Calculated properties

- indium tin bromide InSnBr3 in R-3: PET-OMAD-S (machine-learned potential) volume 37 Å³/atom
- potassium mercury sulfide KHgS in C2/m, (001)-oriented surface, thickness t = 7.1 Å: DFT-PBEsol E_vac − E_CBM 1.9 eV
- intermetallic Ta3In in Pm-3n, In_{Ta}×, in the tantalum-rich limit, using a cell of 32 atoms: PET-MAD-S 1.6 (machine-learned potential) energy of formation 0.6 eV
- CrRh6Sn in P4/mmm, Sb substituting for Sn, 1 in 4: DFT-PBEsol density of states within about 0.4 eV of the Fermi energy 0.841 states/eV per atom, spin polarization P close to the Fermi level 13.86 %, net spin magnetic moment per cell 2.139 μ_B, maximum site-projected spin moment 0.980 μ_B